Computed values

When polar orthorhombic (Pca21) HfO2 with Al on 12.5% of the cation sites, Ti on 6.25% of the cation sites and compensating vacancies on 3.12% of the O sites (stress-free, one quasi-random Hf26Al4Ti2O62 cell, uniform polarization reversal with oxygen crossing the cation planes, through Pbcm) is calculated with r²SCAN (remark: the same calculation in r2SCAN+rVV10 missed its lab check; the polar phase is strongly distorted; real films switch at far lower fields), the intrinsic coercive field from the path's steepest slope (forward) is 16.6 MV/cm and the intrinsic coercive field from the path's steepest slope (backward) is 14.3 MV/cm.

When wurtzite-structure AlN containing 25 at.% magnesium and 12.5 at.% tantalum relative to total cations ((0001) film, +3% biaxial strain, Al30Mg12Ta6N48 SQS cell, homogeneous polarization switching via the h-BN-like structure) is calculated with LDA (remark: the same calculation in r2SCAN+rVV10 missed its lab check; real films switch at far lower fields), the intrinsic coercive field from the path's steepest slope (forward) is 3.0 MV/cm and the intrinsic coercive field from the path's steepest slope (backward) is 2.3 MV/cm.